{"compound": "AuSc2", "space_group": "P-62m, no. 189", "method": "r²SCAN", "Fermi-level DOS including spin-orbit effects [per eV per atom]": 0.59}
{"compound": "Bi4Au3AgSr2", "space_group": "P-4m2, no. 115", "method": "r2SCAN+rVV10", "absorption cross section per unit volume of a small sphere in water from 400 to 700 nm [μm²/μm³]": 15, "absorption cross section per unit volume of a small sphere in water from 700 to 1350 nm [μm²/μm³]": 5.7}
{"compound": "Au3Pd2Ti2", "space_group": "C2/m, no. 12", "method": "r²SCAN", "mean Ti Bader volume [Å³]": 9.8, "mean Pd Bader volume [Å³]": 16.6, "mean Au Bader volume [Å³]": 19.7}
{"compound": "NpNa2F8", "space_group": "I4/mmm, no. 139", "method": "r²SCAN", "μ_Np [μ_B]": 0.94}